S solute at the Σ13(320)[001] symmetric tilt grain boundary of fcc Cu, replacing Cu, 4.34 solute atoms per nm² | DFT-r2SCAN (remark: the solute changed the boundary's structure) | shortest S-Cu contact 2.22 Å | Q<sub>Bader</sub> of solute S -0.80 e | expansion normal to the boundary relative to the clean boundary 0.05 Å